Simulation summary

With HSE06 on r2SCAN geometries, we obtain for an In atom (bonded to 5 O; 3.19 Å from the defect) at interstitial H (charge +1; as a hydroxyl; nearest metals Ga at 2.4 Å, Zn at 2.6 Å, Ga at 3.2 Å, In at 3.2 Å and Ga at 3.4 Å) in underdense amorphous InGaZnO4 of density 4.75 g/cm³ (remark: such values missed their lab check, which had only other elements; a learned potential made the glass; includes a lasting rearrangement of the glass) a ¹¹⁵In C_Q of 326 MHz.